diamond cubic Si (No. 227), Oᵢ–N(Si) center, most stable configuration of each charge state
functional: DD-r²SCAN
relaxation volume in charge state -1 with the Fermi level at the valence band maximum: -9.9 Å³
charge-state -1 relaxation volume, Fermi level pinned to the conduction band edge: -7.2 Å³
biaxial strain coefficient of the defect formation energy ((001) plane, tensile positive), lowest value over all orientations, charge state -1, Fermi energy at the valence-band edge: 71 meV/%
largest (most positive) strain derivative of the formation energy among defect orientations, (001) biaxial tension, charge state -1, Fermi level at the valence band maximum: 88 meV/%
minimum ∂E_form/∂ε over orientations, uniaxial tension along [110] with lateral relaxation, charge state -1, Fermi level at E_v: -95 meV/%
formation energy change per unit tensile strain under [110] uniaxial stress, highest value over orientations, q = -1, E_F at the valence band maximum: 163 meV/%

baddeleyite-type HfO₂, point defect Bᵢ, overall spin moment 0 μB when the defect charge is +3, 1 μB when it is +2, metastable arrangement when it is +2
functional: DD-r²SCAN + one-dimensional multiphonon theory with HSE06 coupling
remark: one charge is never the lowest (negative U); from an extrapolated curve; near or past the s-wave limit, so it only shows fast capture; such values missed their lab check badly, and real capture can be far faster
direct MPE electron capture cross section at room temperature (initial charge +3): 2.2e-12 cm²

Si–Si bond rupture in aqueous medium with HF₂⁻ as the etching species (silicon represented by the cluster Si(OH)₃–SiH₃), 1 further explicit water, etchant at 1 mol/L, associative path
functional: ωB97M-V/C-PCM//B3LYP-D4
remark: this method missed its lab check; with so few waters the separated reactants lie too high, so the etchant seems too reactive
relative Gibbs energy of the pre-reactive complex (25 °C, separated reactants as zero): 5.0 kJ mol⁻¹
free energy of the Si–F bond-forming transition state TS1 relative to the isolated reactants at 25 °C: 44.3 kJ mol⁻¹
Gibbs free energy change for forming the intermediate adduct from the separated reactants at 25 °C: 22.0 kJ mol⁻¹
free energy of the second transition state (Si–Si bond breaking, 3 hydrogen transfers) with respect to the isolated reactants at 25 °C: 43.7 kJ mol⁻¹
ΔG_PC relative to isolated reactants (T = 25 °C): -107.8 kJ mol⁻¹

non-crystalline In–Ga–Zn oxide with [In]:[Ga]:[Zn] = 1:3:2, Ga atom (neighbours O at 1.85, 1.88 and 1.89 Å; H at 1.58 Å; nearest metal Zn at 2.91 Å; 1.58 Å from the defect) at interstitial H (charge -1; as H on metal; nearest metals Ga at 1.6 Å, Ga at 2.5 Å, Zn at 2.8 Å, Zn at 2.9 Å and Zn at 3.4 Å)
functional: LAK on r²SCAN geometries
remark: such values missed their lab check; a learned potential made the glass; usually not the lowest form at this charge; includes a lasting rearrangement of the glass
⁷¹Ga quadrupolar coupling constant C_Q: -16.4 MHz
η (EFG): 0.89

a-Si₃N₄ surface bearing 4.3 NH₂ groups and 4.3 NH groups per nm², (cyclopentadienyl)tris(dimethylamido)hafnium adsorbed on a full inhibitor layer of 1,2,4-triazole (bound by triazole + NH2* → C2H2N3* + NH3; 3.4 per nm²), at a gas pressure of 10 Pa, in a 1.16 nm² simulation cell
functional: transition-state theory on ωB97M-V//r²SCAN+rVV10
remark: not checked against measurements; one patch of a glass that a learned potential made; the slab has a lower form; with estimated vibrations
log10 of the fractional coverage of physisorbed or chemisorbed intact molecules in equilibrium with the gas at 250 °C, not counting reactions: -8.0

clean Mo(110) surface, reaction MoOF4 → MoOF3* + F*, 1.12 nm² supercell
functional: r²SCAN+rVV10
remark: not checked against measurements
reaction energy to the adsorbed products relative to the separated reactants (annealed surface): -4.78 eV

fcc Ir Σ5 (310)[001] symmetric tilt grain boundary with Mo segregant, on Ir sites, solute coverage 4.28 atoms/nm²
functional: r2SCAN
shortest Mo-Ir contact: 2.62 Å
Bader charge of the Mo solute: 1.26 e
normal expansion relative to the clean grain boundary: 0.01 Å

amorphous Ga-Zn oxide (Ga:Zn = 5:1), O atom (bonded to 1 Ga and 3 Zn; 2.65 Å from the defect) at an O vacancy (charge 0; the missing O was bonded to 2 Ga and 2 Zn; nearest metals Ga at 1.5 Å, Ga at 1.7 Å, Zn at 2.5 Å, Zn at 2.6 Å and Ga at 3.3 Å)
functional: LAK on r²SCAN geometries
remark: such values missed their lab check; a learned potential made the glass
C_Q (e²qQ/h) of ¹⁷O: 2.46 MHz

anatase TiO2 with 1 Ca for Ti and 2 Ta for Ti in 16 formula units, lowest arrangement found, stress-free, space group P1, the ideal anatase cell's axes a ≤ b
functional: LDA
remark: not checked against measurements
lattice parameter along the a axis: 3.775 Å
lattice parameter b: 3.776 Å
unit-cell dimension c: 9.684 Å
cell volume per formula unit: 34.51 Å³
largest absolute difference between a cell angle and 90°: 0.2 degrees

amorphous InGaZnO₄, In atom (bonded to 6 O at 2.12 to 2.32 Å), pristine structure from quench run 8
functional: LAK on r²SCAN geometries
remark: such values missed their lab check, which had only other elements; a learned potential made the glass
indium-115 quadrupolar coupling C_Q: 96 MHz

hexagonal GaN, point defect Fᵢ
functional: r²SCAN with HSE06 band edges + a polaron self-interaction correction
remark: a lower state may be missing; a charge may not be stable
E_ZPL (electron capture, initial charge 0): 2.52 eV
Franck–Condon relaxation energy on electron trapping by the 0 charge state: 1.66 eV
mean phonon energy ħω for electron capture at q = 0: 37 meV
Huang–Rhys factor S (lower bound, electron capture, q = 0): 44.7
classical barrier for nonradiative electron capture in the 0 charge state: 0.11 eV
luminescence band width at room temperature for capture of an electron by the defect with charge 0: 0.74 eV

polar orthorhombic (Pca21) ZrO2 with Y on 12.5% of the cation sites and compensating vacancies on 3.12% of the O sites, (111) film at 0% biaxial strain, one quasi-random Zr28Y4O62 cell, single domain, axis 1 the long one and 3 along the polarization as counted from fluorite
functional: r²SCAN+rVV10
remark: not checked against measurements; a more distorted form of the stress-free polar phase is lower
elastic constant C11: 337 GPa
elastic constant C22: 364 GPa
elastic constant C33: 376 GPa
elastic constant C23: 132 GPa
elastic constant C13: 116 GPa
elastic constant C12: 142 GPa

two-atom system of uncharged Ti and Cs in free space, lowest electronic state found, relative to the separated-atom limit
functional: scalar-relativistic CCSD(T)
remark: not checked against measurements; less sure, as one determinant describes the pair poorly
interaction energy at a separation of 2.4 Å: 1.149 eV
interaction energy at a separation of 2.6 Å: 0.582 eV

3C-SiC (F-43m), Gd on C's site, charge +3, Gd relaxed off the site
functional: PBEsol
remark: from a small supercell, whose images affect the defect strongly
on-site force constant of Gd along the softest direction: 7.6 eV/Å²
intermediate principal value of the onsite force-constant tensor Φ_ii of the gadolinium atom: 18.9 eV/Å²
on-site spring constant k_max of gadolinium in the direction of greatest stiffness: 30.0 eV/Å²

the reaction cyclo[CCCHCHCH]* → CCHCHCHC* on Al/Co-terminated CoAl(110)
functional: r²SCAN+rVV10//rev-vdW-DF2
remark: not checked against measurements; the energy of spin polarization is rev-vdW-DF2's; the slab's lower magnetic state isn't used
ΔE of reaction with adsorbates at infinite separation: -1.20 eV

clean W(110) surface, (cyclopentadienyl)tris(dimethylamido)hafnium adsorbed on a full inhibitor layer of hexanethiol (bound by HexSH → C6H13S* + ½ H2; 6.1 per nm²), less one molecule per cell,, 1.48 nm² supercell
functional: r²SCAN+rVV10
remark: not checked against measurements; the reference layer relaxed to a lower form
E_ads of the molecule (negative = bound): -0.77 eV